Task: estimate the r²SCAN result for tetragonal ZnBiO2F (#99).
Answer: electrons per atom (filled shells, Bi 6s) 1.7, band centre from the valence band top (filled shells, Bi 6s) -8.94 eV, electrons per atom (filled shells, Bi 6p) 1.4, band centre from the valence band top (filled shells, Bi 6p) -3.95 eV, electrons per atom (filled shells, Zn 3d) 9.9 and band centre from the valence band top (filled shells, Zn 3d) -4.83 eV

Task: estimate the r²SCAN result for Sr2CuSbS5 (Cmc21).
Answer: nearest neighbours (Cu–S) 2.20 Å, nearest neighbours (Sb–S) 2.49 Å and nearest neighbours (Sr–S) 2.93 Å

Q: What does r²SCAN give for tetragonal Al4RhCaSi2 (#123)?
A: The colour CIELAB (L*) is 77, the colour CIELAB (a*) is -1, the colour CIELAB (b*) is 1 and the colour CIELAB (C*) is 1.

Task: estimate the r2SCAN+U result for triclinic Pu3Ce4O12 (#2).
Answer: net moment 0.00 μB per atom

Q: What does r²SCAN give for orthorhombic Zn3AuCu2 (#65)?
A: The states at Fermi level with spin-orbit coupling is 0.25 per eV per atom.

Q: What does r²SCAN give for orthorhombic In2Ba3Si2 (#71)?
A: The reflectance (450 nm) is 46 %, the reflectance (550 nm) is 42 %, the reflectance (633 nm) is 41 % and the reflectance (650 nm) is 41 %.

Task: estimate the r2SCAN+U+rVV10 result for RbMgFe2Cl8 (C2/m).
Answer: net moment 0.75 μB per atom

Task: estimate the r²SCAN result for tetragonal PtFeTi2 (#123).
Answer: states at Fermi level with spin-orbit coupling 0.55 per eV per atom and cohesive energy with spin-orbit coupling 5.36 eV/atom

Task: estimate the r²SCAN result for cubic Ga12FeHo4 (#229).
Answer: site moments without 4f moments (Fe) 2.32 μB

Q: What does r2SCAN+rVV10 give for hexagonal HgK6Se4 (#186)?
A: The distance to the next valence band is 0.08 eV.

Task: estimate the r²SCAN result for hexagonal SnNbHfC (#186).
Answer: quadrupole coupling size (Nb) 7.60 MHz, highest NQR line (Nb) 1.27 MHz, field gradient Vzz (Sn) -26.4 ×10²¹ V/m², field gradient's asymmetry (Sn) 0.00, field gradient Vzz (C) 0.05 ×10²¹ V/m² and field gradient's asymmetry (C) 0.00

Task: estimate the r2SCAN+rVV10 result for orthorhombic IrLaSr2 (#38).
Answer: shear modulus 13.8 GPa, Young's modulus 36.2 GPa, Poisson ratio 0.31, density 5.63 g/cm³, hydrostatic bulk modulus 29.2 GPa and universal anisotropy index 1.8

Task: estimate the r²SCAN result for triclinic W2AgCaO8 (#2).
Answer: sizes of spin moments (with spin-orbit coupling, Ag) 0.39 μB

Q: What does r2SCAN+rVV10 shifted to the HSE06 gap give for monoclinic PuLaNI2Br (#12)?
A: The calculated onset above band gap is 0.01 eV, the onset of direct absorption at 10 per μm is 2.06 eV, the direct absorption at 589 nm is 12 per μm and the efficiency of an ideal solar cell 0.5 μm thick by direct absorption is 21.7 %.

Task: estimate the r²SCAN result for orthorhombic chromium monoboride (#62).
Answer: net moment 0.00 μB per atom

Task: estimate the r²SCAN result for tetragonal Ag2Mg6La (#123).
Answer: field gradient Vzz (La) 5.30 ×10²¹ V/m², field gradient's asymmetry (La) 0.00, quadrupole coupling size (La) 26.4 MHz, highest NQR line (La) 5.66 MHz, field gradient Vzz (Ag) -3.01 ×10²¹ V/m² and field gradient's asymmetry (Ag) 0.00